Task: estimate the GGA-PBE result for trigonal Cs4WTeO6 (P3) (+2.25% [1-100]/[11-20] shear strain) (remark: doubtful).
Answer: effective mass of electrons 3.33 m_0

Task: estimate the GGA-PBE result for BaTiO2S (Pm) (remark: doubtful).
Answer: effective mass of electrons 1.04 m_0

Q: What does PBEsol+D3 give for monoclinic Na2Bi2S3Te (Cm) (-0.8% uniaxial deformation along [100])?
A: The effective mass of electrons is 0.21 m_0.

Task: estimate the WC result for orthorhombic zirconium germanate (ZrGeO4) (Cmmm).
Answer: effective mass of electrons 0.35 m_0

Q: What does GGA-PBEsol give for trigonal In5AlP3As3 (P3m1) (+1.8% [11-20]/[1-100] shear strain) (remark: doubtful: the gap is so narrow that the bands may be inverted)?
A: The effective mass of electrons is 0.03 m_0.

Task: estimate the PW91 result for magnesium oxide (MgO) (+0.75% uniaxial deformation along [110]).
Answer: effective mass of electrons 0.34 m_0

Q: What does GGA-PBEsol give for orthorhombic CdZn2S2Se (Imm2)?
A: The effective mass of electrons is 0.12 m_0.

Q: What does GGA-PBEsol give for monoclinic Mg2GeO2Se2 (Cm)?
A: The effective mass of electrons is 0.27 m_0.